First-principles data

| crystal | space group | functional | remark | top optical phonon [cm⁻¹] |
|---|---|---|---|---|
| Ga2Al2As3Sb | P3m1, no. 156 | GFN1-xTB (tight binding) | without LO-TO splitting | 340 |